How well do first-principles methods describe GdRh4B4 (P42/nmc)?

Lattice constant c: calculated: PBE+U 7.486 Å | experiment: 7.417 Å (CeCo4B4 type)
Lattice constant a: calculated: PBE+U 5.341 Å | experiment: 5.309 Å (CeCo4B4 type)